DFT results

1. NaLiTe [P63/mmc]: r2SCAN+rVV10 magnetic moment 0.00 μB/atom
2. orthorhombic perovskite lanthanum indate: PBE theoretical density 6.93 g/cm3, energy above the lowest-energy combination of other phases 18 meV atom⁻¹, energy of cohesion 5.67 eV/atom